Task: estimate the HISS + transition-state theory with r²SCAN prefactors result for H interstitial defect in amorphous Ga2O3 (structure 7, 180 atoms per cell) (remark: a learned potential made the glass; the activation energy is too high, to judge by measurements).
Answer: activation energy of the defect's diffusivity (charge +1, 100 to 400 °C) 1.40 eV and log10 of the diffusivity's Arrhenius prefactor in cm²/s (charge +1, 100 to 400 °C) -1.2

Q: What does r²SCAN + transition-state theory give for interstitial H in amorphous In-Ga oxide (In:Ga = 2:1) (mean over samples) (remark: a learned potential made the glass; the activation energy is too high, to judge by measurements)?
A: The activation energy of the defect's diffusivity (charge +1, 100 to 400 °C) is 1.30 eV.

Q: What does HSE06 + transition-state theory with r²SCAN prefactors give for interstitial H in amorphous InGaZnO4 of low density (5.24 g/cm³) (168-atom sample no. 3) (remark: a learned potential made the glass; the activation energy is too high, to judge by measurements)?
A: The activation energy of the defect's diffusivity (charge +1, 100 to 400 °C) is 1.16 eV and the log10 of the diffusivity's Arrhenius prefactor in cm²/s (charge +1, 100 to 400 °C) is -2.6.

Q: What does DD-PBE0 + transition-state theory with r²SCAN prefactors give for amorphous indium gallium zinc oxide (In:Ga:Zn = 5:1:6 in atomic ratio) with interstitial hydrogen (structure 6, 162 atoms per cell) (remark: a learned potential made the glass; the activation energy is too high, to judge by measurements)?
A: The activation energy of the defect's diffusivity (charge +1, 100 to 400 °C) is 1.09 eV and the log10 of the diffusivity's Arrhenius prefactor in cm²/s (charge +1, 100 to 400 °C) is -1.1.

Q: What does DD-PBE0 + transition-state theory with r²SCAN prefactors give for O vacancy in amorphous In–Zn–O with a cation ratio In:Zn of 1:2 (structure 4, 156 atoms per cell) (remark: a learned potential made the glass; not checked against measurements)?
A: The activation energy of the defect's diffusivity (charge +2, 100 to 400 °C) is 1.05 eV and the log10 of the diffusivity's Arrhenius prefactor in cm²/s (charge +2, 100 to 400 °C) is -2.6.

Q: What does HSE06 + transition-state theory with r²SCAN prefactors give for oxygen vacancy in amorphous In–Ga–Zn–O (In:Ga:Zn = 1:3:2) (structure 5, 168 atoms per cell) (remark: a learned potential made the glass; not checked against measurements)?
A: The activation energy of the defect's diffusivity (charge +2, 100 to 400 °C) is 1.64 eV and the log10 of the diffusivity's Arrhenius prefactor in cm²/s (charge +2, 100 to 400 °C) is -0.7.

Q: What does r²SCAN + transition-state theory give for amorphous indium tin zinc oxide (In:Sn:Zn = 3:1:2 in atomic ratio) with interstitial hydrogen (structure 1, 145 atoms per cell) (remark: a learned potential made the glass; the activation energy is too high, to judge by measurements)?
A: The activation energy of the defect's diffusivity (charge +1, 100 to 400 °C) is 1.10 eV and the log10 of the diffusivity's Arrhenius prefactor in cm²/s (charge +1, 100 to 400 °C) is -2.7.

Task: estimate the r²SCAN + transition-state theory result for oxygen vacancy in amorphous In–Ga–Zn–O (In:Ga:Zn = 1:1:4) (structure 2, 156 atoms per cell) (remark: a learned potential made the glass; not checked against measurements; corrected for the glass's own relaxation).
Answer: activation energy of the defect's diffusivity (charge +2, 100 to 400 °C) 1.30 eV and log10 of the diffusivity's Arrhenius prefactor in cm²/s (charge +2, 100 to 400 °C) 0.5

Q: What does HSE06 (relaxed in HSE06) + transition-state theory with r²SCAN prefactors give for hydrogen interstitial (H_i) in amorphous Ga-Zn oxide with Ga:Zn = 1:2 (structure 2, 156 atoms per cell) (remark: a learned potential made the glass; the activation energy is too high, to judge by measurements)?
A: The activation energy of the defect's diffusivity (charge +1, 100 to 400 °C) is 1.47 eV and the log10 of the diffusivity's Arrhenius prefactor in cm²/s (charge +1, 100 to 400 °C) is -2.2.

Task: estimate the HISS + transition-state theory with r²SCAN prefactors result for amorphous indium gallium zinc oxide (In:Ga:Zn = 2:1:1 in atomic ratio) with interstitial hydrogen (structure 6, 171 atoms per cell) (remark: a learned potential made the glass; the activation energy is too high, to judge by measurements).
Answer: activation energy of the defect's diffusivity (charge +1, 100 to 400 °C) 1.32 eV and log10 of the diffusivity's Arrhenius prefactor in cm²/s (charge +1, 100 to 400 °C) -0.7

Task: estimate the r²SCAN + transition-state theory result for oxygen vacancy in amorphous In–Ga–Zn–O (In:Ga:Zn = 3:2:1) (structure 6, 174 atoms per cell) (remark: a learned potential made the glass; not checked against measurements).
Answer: activation energy of the defect's diffusivity (charge +2, 100 to 400 °C) 1.23 eV and log10 of the diffusivity's Arrhenius prefactor in cm²/s (charge +2, 100 to 400 °C) -0.3

Task: estimate the HSE06 + transition-state theory with r²SCAN prefactors result for hydrogen interstitial (H_i) in amorphous Ga-Zn oxide with Ga:Zn = 2:1 (structure 5, 168 atoms per cell) (remark: a learned potential made the glass; the activation energy is too high, to judge by measurements).
Answer: activation energy of the defect's diffusivity (charge +1, 100 to 400 °C) 1.09 eV and log10 of the diffusivity's Arrhenius prefactor in cm²/s (charge +1, 100 to 400 °C) -2.4